Calculated properties

We ran HISS on a Si dangling bond (backed by three C) with Sb in place of the Si near the interface of nitrided SiO2 on the polar faces of 4H-SiC (0.7 Å into the 4H-SiC from interface 1, the Si face, (0001), of 4H-SiC against nitrided SiO2) (remark: one site in one model; one charge is only metastable; the same calculation in HSE06 missed its lab check) and found that its trap energy ET − EV for the +2/+1 transition, with EV of 4H-SiC is -0.64 eV.